Calculated properties

| Compound | Space group | System | Method | Remark | Result |
|---|---|---|---|---|---|
| α-cristobalite SiO<sub>2</sub>(101) containing 4.9 Si–H bonds per nm² | - | O atom (in C5H9O2; bonded to H and C; donating an H bond to O) of reacted acetylacetone (enol) (turned into C5H9O2 (with H from the slab, on Si)), adsorption density 0.61 nm⁻² | r²SCAN+rVV10 | other products may be lower | O-H bond distance 0.97 angstrom; O-C bond distance 1.36 angstrom; d(H···O) of the donated H-bond 1.87 angstrom; z − z(top heavy atom of the adsorbate-free surface) 2.7 angstrom |
| V_O–2F complex near the o-Hf<sub>0.5</sub>Zr<sub>0.5</sub>O<sub>2</sub>(100)/a-Al<sub>2</sub>O<sub>3</sub> interface | - | d<sub>int</sub> = 0.0 Å (in a-Al<sub>2</sub>O<sub>3</sub>, from interface #1) | DFT-HSE06 | one site in one model; this method missed its lab check | isotropic O-17 hyperfine coupling constant of the atom with the largest spin density, charge state +1 -55.3 MHz |
| 180° domain wall on the (010) plane of Pca2_1 Hf<sub>0.982</sub>Si<sub>0.018</sub>O<sub>2</sub> | - | tetragonal mode changing sign across the wall, no offset between polar layers, locally Pbca, one random occupation of a 168-site cell | HSE06 on r²SCAN+rVV10 geometries | not checked against measurements | domain wall formation energy per unit area -11 mJ/m² |
| trigonal Ta<sub>2</sub>N | P-31m | diffusion of interstitial helium, slowest direction, parallel to [001] | RPBE + harmonic transition-state theory on rescaled r²SCAN geometries and vibrations | not checked against measurements; most of the impurity would be trapped at vacancies, so a measured diffusivity would be lower; reaching this path from the most stable site may cost more | log₁₀[D(100 °C)/(m² s⁻¹)] -14.1; log₁₀[D(400 °C)/(m² s⁻¹)] -10.8; log₁₀[D(800 °C)/(m² s⁻¹)] -9.2; effective activation energy of diffusivity, −k<sub>B</sub> d(ln D)/d(1/T), at 400 °C 0.56 eV; common logarithm of the diffusion frequency factor D₀ in m²/s at 400 °C -6.6 |
| wurtzite ZnO with Cd on 8.33% of the cation sites | - | (0001) film at -1% biaxial strain, one quasi-random Zn44Cd4O48 cell, uniform polarization reversal through the layered hexagonal structure | DFT-r2SCAN | the same calculation in r2SCAN+rVV10 missed its lab check; real films switch at far lower fields | intrinsic coercive field from max. dE/dP along the path, forward switching 30.5 MV/cm; intrinsic coercive field from max. dE/dP along the path, backward switching 30.5 MV/cm |
| tin segregated at the W(001)∥TiN(001) coincidence interface | - | solute at the most open of the W sites, 0.80 nm² of interface per solute, matching 8:9 surface unit cells, rotated 45°, TiN at -0.2% and -0.2% strain | DFT-r2SCAN | not checked against measurements; an idealized interface, with no sites tried inside the TiN | E<sub>seg</sub> relative to a substitutional site in bulk W (negative if bound) -0.49 eV |
| AbbA BcA-stacked PtSSe/GaS heterobilayer with PtSSe on top (S-Pt-Se from the bottom) | - | stacking listed bottom to top, anions in uppercase, layers strained to a common in-plane lattice constant | HSE06 on r²SCAN+rVV10 geometries | not checked against measurements | calculated E<sub>g</sub> 1.89 eV |
| CCHCHCHC* → CCHCHCC* + H* on Al-precovered Al/Co-terminated CoAl(110) (13.2 Al/nm²) | - | in-plane cell area 0.91 nm² | r²SCAN+rVV10//rev-vdW-DF2 | the same calculation in rev-vdW-DF2 missed its lab check on clean surfaces' barriers; the surface itself rearranges; the slab's lower magnetic state isn't used | forward barrier E<sub>a</sub>,fwd, referenced to the adsorbed reactant 1.41 eV; E<sub>TS</sub> − E(separately adsorbed products) 1.16 eV; ΔΔE_TS (covered − clean, each vs. gas phase) 1.10 eV |
| nickel interstitial in amorphous hydrogenated silicon, 10 at.% hydrogen | - | E<sub>F</sub> at midgap | PBEsol on r²SCAN geometries | not checked against measurements; a learned potential made the glass | ground-state charge state 0.00 e |
| Si<sub>3</sub>H<sub>8</sub>* dissociation to SiH<sub>3</sub>SiH<sub>2</sub>* + SiH<sub>3</sub>* on Si-precovered CoSi(100) (Co/Si termination, 13.7 Si adatoms nm⁻²) | - | in-plane cell area 1.17 nm² | RPBE//rev-vdW-DF2 | it binds differently on the clean surface | ΔΔE_TS (covered − clean, each vs. gas phase) 3.23 eV |
| SiH3SiH2SiH2 adsorbed on Si-terminated MnP-type RhSi(011) (axes b < a < c) precovered with 4.4 PF3 per nm² | - | in-plane cell area 1.58 nm² | rev-vdW-DF2 | - | q<sub>ads</sub> (Bader) 0.02 e; work function change upon adsorption, ΔΦ -0.37 eV; top harmonic vibrational frequency of the adsorbed species 2186 cm⁻¹ |
| formation of RuH<sub>3</sub>I(PF<sub>3</sub>)<sub>3</sub> from RuH<sub>2</sub>(PF<sub>3</sub>)<sub>3</sub> and HI by gas-phase oxidative addition | - | - | r²SCAN-D4 on a saddle from the learned potential OrbMol-v2 | not checked against measurements; DFT didn't confirm this saddle | electronic energy of the transition state for step 2 of 2 on the singlet pathway relative to the separated reactants -90.1 kJ mol⁻¹ |
| gaseous BMe3(OMe2) | - | name: (dimethyl ether)trimethylboron | binary-encounter-Bethe (BEB) theory on G0W0 levels//ωB97X-D3(BJ) | this method missed its lab check | maximum total ionisation cross section by electron impact 20.3 Å² |
| wurtzite ZnO | P63mc | Ag on Zn's site next to Sn on Zn's site, charge +2, spin 1/2, about C1 symmetry, nucleus: Ag with 4 O at 2.03 to 2.51 Å, part of the defect and with the most spin | PBEsol on HSE06 geometries | transition-metal guests' couplings missed their lab check; the orbital term is left out, and may be large | Fermi contact term a for ¹⁰⁷Ag 9.98 MHz; axial component b of the ¹⁰⁷Ag hyperfine tensor (A<sub>∥</sub> = A<sub>iso</sub> + 2b) 19.5 MHz |
| zinc-blende Si<sub>0.5</sub>Ge<sub>0.5</sub> | - | Cr<sub>Si</sub> defect, an ordered alloy, charge -1, spin 3/2, about C3v symmetry, nucleus: Cr with 4 Ge at 2.45 to 2.46 Å, part of the defect and with the most spin | PBEsol on HSE06 geometries | not checked against measurements; may be spin-contaminated | ⁵³Cr quadrupolar coupling constant C<sub>Q</sub> 16.9 MHz |
| bixbyite In2O3 | Ia-3 | Ni on In's site, S6-symmetric In site, charge -1, 2 unpaired electrons | DFT-r2SCAN | - | on-site force constant of Ni along the softest direction 7.6 eV/Å²; intermediate principal value of the onsite force-constant tensor Φ<sub>ii</sub> of the nickel atom 10.3 eV/Å²; on-site force constant of Ni along the stiffest direction 10.3 eV/Å² |
| first intermediate of hydrolysis of the Si-O bond of the SiO<sub>2</sub> cluster model SiF<sub>3</sub>-OSiH<sub>3</sub> in water | - | 1 further explicit water, in pure water, associative path; at this point: adduct | B3LYP-D4/C-PCM | - | Si–O distance to the leaving group 1.629 angstrom |
| Cl-terminated Si(100)-(2×1) with 6.8 Cl per nm² replaced by F | - | one impact of a neutral 25 eV Ar atom, θ = 0°, impact point 0.1 Å from the uppermost Si atom, impact parameter 0.59 Å to an F at +1.5 Å and 0.10 Å to an Si at 0 Å relative to the top, T<sub>s</sub> = 0 K, depth positive below the highest host atom, negative above | r²SCAN molecular dynamics | one trajectory, not a mean | E<sub>k</sub>(projectile) at t = 1.2 fs 25.01 eV; E<sub>k</sub>(projectile) at t = 7.1 fs 24.86 eV; E<sub>k</sub>(projectile) at t = 13 fs 23.14 eV; E<sub>k</sub>(projectile) at t = 20.4 fs 12.52 eV; E<sub>k</sub>(projectile) at t = 30.5 fs 6.29 eV; E<sub>k</sub>(projectile) at t = 43.4 fs 4.02 eV |
| amorphous Si4O5N2 | - | reaction Si-O + HCl → Si-Cl + H-O of one molecule with one Si-O bond, at one 1.61 Å bond picked as typical, with the attacked Si bonded to 2 O and 2 N, and the leaving O to 2 Si at an angle of 167° to the bond, in the product | r²SCAN+rVV10 | a learned potential made the glass | attacked-Si Bader charge 3.11 e; net Bader charge on the departing O -1.51 e; Bader charge on the Cl atom of the molecule -0.75 e; QTAIM charge of the transferred H atom 0.67 e |
| α-Al<sub>2</sub>O<sub>3</sub> | - | C<sub>O</sub>-Cu<sub>i</sub> associate, charge +1, spin 1, about C1 symmetry, nucleus: Cu with 1 C at 1.89 Å, 5 O at 1.98 to 2.11 Å and 2 Al at 2.21 to 2.27 Å, part of the defect, 1.89 Å from the atom with the most spin | DFT-HSE06 | transition-metal guests' couplings missed their lab check; the orbital term is left out, and may be large | anisotropic part (A∥ − A<sub>iso</sub>)/2 of the ⁶³Cu hyperfine interaction 111 MHz |
| zinc-blende ZnS | F-43m | interstitial C | DD-RSH-CAM | a lower state may be missing; a charge may not be stable; this method missed its lab check | (4+/3+) CTL above the VBM 0.23 eV; (4+/3+) CTL below the CBM 3.87 eV; (3+/2+) CTL above the VBM 0.95 eV; (3+/2+) CTL below the CBM 3.15 eV; (2+/1+) CTL above the VBM 1.06 eV; (2+/1+) CTL below the CBM 3.04 eV |
| β-Si3N4(0001) with 6.0 NH2 and 6.0 NH per nm² | - | band of the symmetric N-H stretch of weakly hydrogen-bonded NH2 bonded to Si (2 modes per cell) at the reacting site after the step N-H* + SiPh(OMe)3 → N-SiPh(OMe)2* + MeOH, 1.5 nm² cell | DFT-PBEsol | the product may have lower forms | bond length averaged over the stretching bonds 1.025 angstrom |
| interstitial H near the interface of Al2O3 on Si(001) | - | 0.1 Å into the Si from interface 1, the upper (001) face of Si against Al2O3, bonded to 1 O at charge +1, bonded to 1 Si at charge -1 | TASK | one site in one model; shallow levels aren't counted | most stable defect charge state with the Fermi energy at the top of the silicon valence band 1 e; thermodynamically stable charge state for E<sub>F</sub> at the Si CBM -1 e |
| one Pd atom filling a single Cu vacancy 3.5 Å beneath the Al-terminated (001) facet of CuAl<sub>2</sub> (θ) | - | - | BEEF-vdW on rescaled rev-vdW-DF2 geometries | the same calculation in rev-vdW-DF2 missed its lab check on pure metals | energy to replace one copper atom with palladium using the elemental solids as reservoirs -1.12 eV |
| monoclinic HfO2 | P21/c | Nb on Hf's site, charge 0, spin 1/2, about C1 symmetry, nucleus: O with 1 Nb at 2.04 Å and 2 Hf at 2.04 to 2.14 Å, 2.04 Å from the atom with the most spin | PBEsol on HSE06 geometries | - | a<sub>iso</sub>(¹⁷O) 3.52 MHz; uniaxial hyperfine constant b of the oxygen-17 nucleus (A∥ = a + 2b) -3.65 MHz; ¹⁷O quadrupole coupling constant -1.27 MHz; ∫(ρ↑ − ρ↓) dV over the atom's Voronoi cell 0.035 electrons |
| single germanium vacancy near the boundary between SiO<sub>2</sub> and (110) Si<sub>0.75</sub>Ge<sub>0.25</sub> pseudomorphically strained to silicon | - | 2.9 Å from interface 1 on the Si<sub>0.75</sub>Ge<sub>0.25</sub> side, at a site with 1 Ge and 3 Si nearest neighbours | DFT-HSE06 | one site in one model; one charge is only metastable; the defect moves or rebonds away from this site; a nearby site is lower; a lower state of another sort isn't counted; not converged with the cell's size; this method missed its lab check | defect transition level (+2/+1) above E<sub>V</sub> of Si<sub>0.75</sub>Ge<sub>0.25</sub> -0.11 eV; depth of the (+2/+1) level below the Si<sub>0.75</sub>Ge<sub>0.25</sub> conduction band minimum 1.01 eV; thermodynamic transition level ε(+2/+1) relative to the valence band maximum of amorphous SiO<sub>2</sub> 3.70 eV; (+2/+1) charge transition level below the CBM of amorphous SiO<sub>2</sub> 3.77 eV |
| Nb in place of one Ti atom 2.2 Å below the Ti(0001) surface | - | - | BEEF-vdW on rescaled rev-vdW-DF2 geometries | the same calculation in rev-vdW-DF2 missed its lab check on pure metals; magnetic, but relaxed without spin; reference state: magnetic, but relaxed without spin | segregation energy relative to the equivalent site 4.5 Å below the surface (negative if this site is favored) 0.01 eV |
| 0.25 ML O(hcp)/Ru(0001)-(2×2) | - | N atom (bonded to 2 C and Hf; N-C 1.45 to 1.46 Å, N-Hf 2.06 Å) of intact adsorbed Hf(NEt2)4, adsorption density 0.57 nm⁻² | r²SCAN ΔSCF on r²SCAN+rVV10 geometries | not checked against measurements; a charge-transfer final state, so the main line may lie higher | core-level N 1s binding-energy shift (relative to N bonded to 2 C and Hf in gaseous Hf(NEt2)4, after adding the adsorbate-free surface's work function) -0.29 eV; final-state (screening) part of the N 1s shift (relative to N bonded to 2 C and Hf in gaseous Hf(NEt2)4, after adding the adsorbate-free surface's work function) -1.48 eV |
| SrTiO<sub>3</sub> (perovskite, 8 f.u. cell, 1 Na in place of Sr, 1 Ta in place of Ti) | - | stress-free SQS, one configuration, sp. gr. Cm, pseudocubic c ≥ b ≥ a | DFT-PBEsol | the same calculation in r2SCAN+rVV10 missed its lab check; the cell is polar, so this may be a frozen ferroelectric's response; omits the quantum motion that keeps real SrTiO3 non-polar | frequency of the soft mode polarized along a 94 cm⁻¹; soft phonon frequency for polarization along b 31 cm⁻¹; polar soft-mode frequency ω<sub>SM</sub> along c 31 cm⁻¹; soft-mode dielectric strength normalised to the sum over all polar phonons (E ∥ a) 0.11; fraction of the b-axis ionic permittivity due to the soft mode 0.12; Δε<sub>soft</sub>/ε<sub>ion</sub> along c 0.12 |
| monoclinic ZrO<sub>2</sub> | P2<sub>1</sub>/c | tensile loading ∥ [010], lateral and shear stresses relaxed, baddeleyite structure, a < b < c, monoclinic angle β = 99° | DFT-PBEsol | not checked against measurements; the functionals may not fail in the same way | engineering tensile strain at peak stress 11.2 % |
| the gas-phase protolysis SiBr2F2 + HF → SiBrF3 + HBr | - | - | CCSD(T)//ωB97X-D3(BJ) | the same calculation in ωB97M-V missed its lab check on activation energies; its basis overbinds saddles with such heavy atoms, so the barrier is probably too low | enthalpy of activation at 298 K (singlet pathway, from separated reactants) 113.3 kJ mol⁻¹ |
| N<sub>2</sub>H<sub>4</sub> adsorbed on F-precovered Rh(111) with 11.9 F atoms per nm² | - | in-plane cell area 1.01 nm² | r²SCAN+rVV10//rev-vdW-DF2 | the same calculation in rev-vdW-DF2 missed its lab check on clean surfaces; the slab's lower magnetic state isn't used | energy of adsorption (negative = exothermic) -3.52 eV; weakening of adsorption relative to the clean surface (positive if weaker) -1.76 eV |